First-principles data

- Cu$_{4}$PtZr (F$\bar{4}$3m, No. 216), (100) surface plane: r2SCAN+rVV10 work function 4.86 eV
- Ta5Be2As (I4/mcm), (001) surface: DFT (r2SCAN) work function 4.22 eV
- SnInTe$_{2}$ (R$\bar{3}$m, No. 166), (0001) surface plane: r2SCAN+rVV10 work function 4.01 eV
- GaCaGe (P6$_{3}$/mmc, No. 194), (11$\bar{2}$8) surface plane: DFT (r2SCAN) work function 3.86 eV
- Ga$_{3}$Fe$_{2}$Mn (P4/mmm, No. 123), (100) surface plane: DFT (r2SCAN) work function 4.10 eV
- Ru$_{3}$Re (P6$_{3}$/mmc, No. 194), (20$\bar{2}$1) surface plane: DFT (r2SCAN) work function 4.92 eV
- IrNi$_{3}$Si$_{4}$ (P2$_{1}$/m, No. 11), (001) surface plane, no spin: RPBE work function 4.39 eV
- Sc2MgGe2 (P4/mbm), (100) surface: DFT (r2SCAN) work function 4.04 eV
- ScZrSn (P4/nmm), (001) surface: DFT (r2SCAN) work function 3.50 eV
- Ni$_{3}$La$_{2}$ (Cmce, No. 64), (131) surface plane, no spin: DFT (r2SCAN) work function 2.67 eV
- Ti9O2N4 (P-3c1), (10-12) surface: DFT (r2SCAN) work function 3.07 eV
- Bi$_{4}$GaIn$_{3}$ (P$\bar{4}$3m, No. 215), (100) surface plane: r2SCAN+rVV10 work function 4.23 eV
- Bi$_{2}$TlAu$_{2}$ (C2/m, No. 12), (310) surface plane: r2SCAN+rVV10 work function 4.04 eV
- Ta$_{3}$Sc$_{2}$Ge$_{4}$ (P2$_{1}$/c, No. 14), (100) surface plane: DFT (r2SCAN) work function 4.65 eV
- InTa$_{3}$ (Fm$\bar{3}$m, No. 225), (331) surface plane: DFT (r2SCAN) work function 4.41 eV
- TaThC$_{2}$ (Pnma, No. 62), (101) surface plane: DFT (r2SCAN) work function 2.45 eV